[r2SCAN ΔSCF on r2SCAN+rVV10 geometries] α-cristobalite SiO2(101) with 4.9 single silanols per nm², C atom (in C10H28GeO2SbSi2; bonded to 2 H, O and C; one of 2 alike) of the adsorbed product of the step O-Ge(OEt)3* + Sb(SiMe3)3 → O-Ge(OEt)2(Sb(SiMe3)2)* + SiMe3(OEt) (earlier: Ge(OEt)4 binds at O-H and loses OEt as EtOH), coverage 0.61 per nm² (remark: its lab check passed, but had no case like this; the product may have lower forms; less sure, as electrons probably drifted into a level that the hole pulls down): C 1s BE (vs. E_vac of the adsorbate-free surface, one-point calibration to experiment) = 292.00 eV